Relaxed structures from a DFT study of the aqueous cleavage of the Ge-Ge bond of GeH(OH)2-GeH3 (a cluster model of germanium) by acid hydrolysis with H3O⁺; 3 further explicit waters

They can include metastable forms and fragments. Learned potentials proposed many of the starting structures.

The reactants' complex (2 Ge, 15 H and 6 O atoms, charge +1, singlet), relaxed in B3LYP-D4 in a continuum of water:
23
pbc="F F F"
O -0.236 0.503 -1.579
Ge -1.861 0.022 -0.831
O -1.879 -1.803 -0.889
Ge -1.707 0.629 1.518
O 2.545 0.781 1.1
O 0.979 2.608 -0.149
O 0.347 -2.84 0.269
O 1.739 -0.904 -0.638
H -0.27 0.598 -2.546
H -2.933 0.535 -1.804
H -2.094 -2.153 -1.769
H -2.944 0.077 2.241
H -1.657 2.161 1.62
H -0.421 0.002 2.075
H 3.481 1.02 1.009
H 2.124 -0.292 0.099
H 2.032 1.551 0.735
H 0.291 2.989 0.418
H 0.506 1.952 -0.709
H -0.523 -2.553 -0.113
H 0.226 -2.826 1.231
H 1.009 -0.357 -1.086
H 1.246 -1.701 -0.203

The products' complex (2 Ge, 15 H and 6 O atoms, charge +1, singlet), relaxed in B3LYP-D4 in a continuum of water:
23
pbc="F F F"
O -1.447 0.286 2.354
Ge -0.853 -0.985 1.245
O 0.897 -0.56 1.298
Ge 1.151 -2.353 -2.145
O -0.124 1.432 -1.714
O -0.47 2.832 2.03
O -1.5 -0.527 -0.369
O 1.234 1.873 0.394
H -2.392 0.202 2.565
H -1.16 -2.424 1.63
H 1.454 -1.219 0.848
H -0.282 -2.286 -2.703
H 1.77 -0.945 -2.151
H 2.002 -3.298 -3.013
H -0.663 0.7 -1.321
H 1.246 0.929 0.758
H 0.427 1.003 -2.389
H -1.13 3.413 1.621
H -0.935 1.974 2.194
H 1.106 -2.885 -0.701
H -1.651 -1.298 -0.943
H 0.74 1.772 -0.511
H 0.578 2.364 1.024

The reactants' complex (2 Ge, 15 H and 6 O atoms, charge +1, singlet), relaxed in B3LYP-D4 in a continuum of water:
23
pbc="F F F"
O -0.598 -1.278 -0.11
Ge -0.934 0.279 -0.969
O -0.98 1.448 0.512
Ge 0.95 1.016 -2.328
O 1.202 1.607 1.769
O 0.267 -3.182 -1.86
O -2.935 1.096 2.147
O 1.558 -1.045 1.591
H 1.201 -3.045 -2.088
H -2.403 0.311 -1.413
H -1.743 1.313 1.179
H 0.635 2.408 -2.892
H 1.138 -0.009 -3.455
H 2.178 1.052 -1.406
H -0.08 1.558 1.031
H 1.869 2.09 1.256
H 1.475 0.648 1.735
H 0.235 -4.083 -1.499
H -0.292 -1.984 -0.738
H -2.739 0.414 2.811
H -3.142 1.894 2.661
H 2.342 -1.327 1.094
H 0.798 -1.183 0.971

The products' complex (2 Ge, 15 H and 6 O atoms, charge +1, singlet), relaxed in B3LYP-D4 in a continuum of water:
23
pbc="F F F"
O 2.575 -1.242 -0.313
Ge 1.023 -1.906 0.145
O -0.115 -1.605 -1.187
Ge -3.137 -0.17 0.616
O 0.404 1.715 1.074
O 0.464 -0.753 1.549
O 2.325 1.373 -0.932
O 0.308 0.693 -2.803
H 2.538 -0.281 -0.579
H 1.055 -3.294 0.748
H -1.018 -1.922 -1.011
H -4.614 0.245 0.733
H -2.556 -0.402 2.023
H -2.342 0.938 -0.095
H 0.527 2.263 1.868
H 0.422 0.28 1.364
H 0.078 -0.117 -2.304
H -0.465 1.964 0.712
H -0.351 -1.009 2.023
H 3.102 1.952 -0.949
H 1.758 1.693 -0.198
H -3.036 -1.475 -0.196
H 1.055 1.059 -2.288

An intermediate (2 Ge, 15 H and 6 O atoms, charge +1, singlet), relaxed in B3LYP-D4 in a continuum of water:
23
pbc="F F F"
O -2.254 0.288 2.66
Ge -2.173 0.617 0.912
O -0.624 1.448 0.536
Ge 1.944 -0.024 1.904
O 0.315 -1.937 -0.562
O 1.048 -0.45 -2.59
O -1.923 -1.015 0.183
O 0.01 1.821 -1.824
H -2.665 1.014 3.158
H -3.344 1.382 0.317
H 0.188 1.046 1.015
H 2.061 -0.545 3.404
H 2.016 -1.517 1.28
H 3.502 0.239 1.701
H 0.97 -1.751 0.171
H -0.603 -1.574 -0.251
H 0.61 -1.392 -1.365
H 2.016 -0.426 -2.693
H 0.702 -0.763 -3.445
H -0.262 1.676 -0.792
H -2.644 -1.651 0.326
H 0.449 0.971 -2.162
H 0.663 2.542 -1.882

An intermediate (2 Ge, 15 H and 6 O atoms, charge +1, singlet), relaxed in B3LYP-D4 in a continuum of water:
23
pbc="F F F"
O 1.792 -1.346 0.262
Ge 0.024 -0.645 -0.747
O -0.877 -0.621 0.845
Ge -0.206 -2.652 -2.104
O 2.338 0.599 1.957
O -1.62 2.709 -0.369
O -1.61 0.384 -1.578
O -0.19 1.799 1.842
H 2.068 -0.649 0.938
H 0.824 0.632 -0.994
H -0.577 -1.337 1.429
H 0.689 -2.497 -3.343
H 0.244 -3.845 -1.249
H -1.682 -2.781 -2.507
H 1.513 1.139 1.958
H 1.709 -2.187 0.742
H 3.036 1.194 1.642
H -1.129 3.382 -0.866
H -1.078 2.53 0.437
H -2.475 -0.045 -1.469
H -1.678 1.304 -1.156
H -0.573 2.037 2.701
H -0.541 0.896 1.629
